Computed values

GeH4 adsorbed on hydroxylated monoclinic HfO2(-111), with 2.3 terminal OH and 2.3 bridging OH per nm², coverage 0.76 per nm², intact | r²SCAN+rVV10 | shortest bond from adsorbate H to surface Hf: 2.36 Å | largest change in Ge-H bond length on adsorption: 0.016 Å